Computed values

Within rev-vdW-DF2, a SiCl2 surface species on ScSi(010) with Sc and Si in the topmost layer (axis lengths c < a < b) is found to have a smallest bond length between Cl of the adsorbate and Sc of the surface of 2.69 Å, a shortest Si(adsorbate)–Si(surface) bond length of 2.42 Å, a smallest bond length between Si of the adsorbate and Sc of the surface of 3.16 Å and an intra-adsorbate Cl–Si bond length of 2.56 Å.